Calculated properties

## (0001)-oriented hexagonal Ni2Si surface, non-spin-polarized
r²SCAN results
γ_surf: 1.93 J/m^2

## (210)-oriented Ca6CSb2O surface (Fm-3m)
r²SCAN results
remark: may be polar
γ_surf: 0.90 J/m^2

## (102)-oriented Na2PrAsSeS3 surface (P2_1)
r2SCAN+rVV10 results
γ_surf: 0.45 J/m^2

## Tl2LuSc5Te10 (Pm), (10-2) surface
r²SCAN results
γ_surf: 0.28 J/m^2

## chalcopyrite CuAlS2 (I-42d), (102) surface
r²SCAN results
γ_surf: 0.71 J/m^2

## Ir4Sn7Ge (iridium tin germanide) (P-43m), (110)-oriented surface
r²SCAN results
γ_surf: 0.99 J/m^2

## K4Zn7Sn6Sb10 (potassium zinc tin antimonide) (R3c), (0001)-oriented surface
r²SCAN results
γ_surf: 0.41 J/m^2

## Cu2MnSnO4 (copper manganese tin oxide) (P2/m), (11-1)-oriented surface
r2SCAN+U results
γ_surf: 0.75 J/m^2

## CaV2O6 (C2/m), (001) surface
r²SCAN results
remark: perhaps lowered by a distortion
γ_surf: 0.38 J/m^2

## Ba2BiO4 (barium bismuth oxide) (I4/mmm), (110)-oriented surface
r²SCAN results
γ_surf: 0.45 J/m^2

## PbGd2S4 (lead gadolinium sulfide) (I-42d), (100)-oriented surface
r²SCAN results
remark: may be polar
γ_surf: 0.76 J/m^2

## Zr6N5 (zirconium nitride) (P4/mmm), (001)-oriented surface
r²SCAN results
γ_surf: 1.54 J/m^2

## Pd-Ag-Au compound Pd5Ag3Au4 (Pmm2), (112)-oriented surface
r²SCAN results
γ_surf: 1.30 J/m^2

## (10-2)-oriented Zn2SiS2 surface (Cm)
r²SCAN results
remark: may be polar
γ_surf: 1.02 J/m^2

## InAlO3 (indium aluminum oxide) (R3m), (01-15)-oriented surface
r²SCAN results
γ_surf: 1.11 J/m^2

## Ca-Rh-Sn compound CaRhSn2 (Cmcm), (021)-oriented surface
r²SCAN results
γ_surf: 0.82 J/m^2